Simulation summary

vdW-DF run on (010) ordered Ga0.8Al0.2As surface (Cm, monoclinic), 6.1 Å film finished: valence band maximum below the vacuum level = 5.08 eV
r²SCAN+rVV10 run on SnGe2S3Se3 (P31m), sheet, 3 layers (remark: doubtful) finished: valence band maximum below the vacuum level = 5.67 eV
optB88-vdW run on (010) YScInN3 surface (Imm2, orthorhombic), 4.7 Å film finished: valence band maximum below the vacuum level = 4.10 eV
LAK run on HfZrSn4S12, sheet finished: valence band maximum below the vacuum level = 7.15 eV
PBE0@PBE run on PtS (P42/mmc), (101) surface, 18.3 Å film finished: valence band maximum below the vacuum level = 6.74 eV
DFT-PBEsol run on (100) KAgTe surface (P4/nmm, tetragonal), 7.1 Å film finished: valence band maximum below the vacuum level = 3.69 eV
DFT-PBE run on (010) CdZn2O3 surface (Imm2, orthorhombic), 20.4 Å film finished: valence band maximum below the vacuum level = 6.05 eV
DFT (LDA) run on (11-20) ordered Sn0.25Si0.75C surface (P3m1, trigonal), 8.1 Å film finished: valence band maximum below the vacuum level = 5.09 eV